Calculations on the reaction O-H* + WF6 → O-WF5* + HF (first ligand exchange) on hydroxylated bixbyite Y2O3(111), with 3.1 bridging OH per nm² (1.94 nm² cell) with ωB97M-V//r²SCAN+rVV10 (remark: not checked against measurements; a more strongly bound state lies off this path) yield an adsorption energy before reaction (negative if bound) of -3.32 eV.